Simulation summary

MoO2Cl2 on clean Mo(110), coverage 0.89 per nm², intact
functional: rev-vdW-DF2
remark: partly dissociated, with a bond stretched by over 18%; at best metastable, as a reacted form is lower in r2SCAN+rVV10
shortest interfacial Mo–Mo bond (adsorbate–surface): 2.40 angstrom